Au3TiTe4 (gold titanium telluride) (space group P-43m) was studied in PBEsol with spin–orbit coupling, where its electrical resistivity at 300 K equals 110.0 μΩ-cm.

hexagonal NbSi2 was studied in r2SCAN, where its electrical resistivity at 300 K equals 31.0 μΩ-cm. Measurements on it find a resistivity of 50 μΩ cm.

Within PBEsol with spin–orbit coupling, PtSbSe (space group P213) is found to have an electrical resistivity at 300 K of 48.0 μΩ-cm.

Zr3Cu4Ge2 (zirconium copper germanide) (space group P-62m) was studied in r2SCAN, where its electrical resistivity at 300 K equals 77.0 μΩ-cm.

Hf3B4 (hafnium boride) (space group Immm) was studied in PBEsol with spin–orbit coupling, where its electrical resistivity at 300 K equals 17.0 μΩ-cm.

Within r2SCAN, HoPtAl intermetallic (space group Pnma) is found to have an electrical resistivity at 300 K of 31.0 μΩ-cm.

4H hexagonal Ag was studied in r2SCAN, where its electrical resistivity at 300 K equals 1.9 μΩ-cm. In the lab, Ag (Fm-3m) shows a resistivity of 1.6 μΩ cm (300 K).

Ni2HfGa (space group Fm-3m) was studied in r2SCAN, where its electrical resistivity at 300 K equals 59.0 μΩ-cm.

ScPtGe (space group Pnma) was studied in r2SCAN, where its electrical resistivity at 300 K equals 33.0 μΩ-cm.

Zr2ZnN (zirconium zinc nitride) (space group Cmcm) was studied in r2SCAN, where its electrical resistivity at 300 K equals 75.0 μΩ-cm.

WAl12 intermetallic (space group Im-3) was studied in r2SCAN, where its electrical resistivity at 300 K equals 24.0 μΩ-cm.

Within r2SCAN, La2IrPt3Al4 (space group P-4m2) is found to have an electrical resistivity at 300 K of 52.0 μΩ-cm.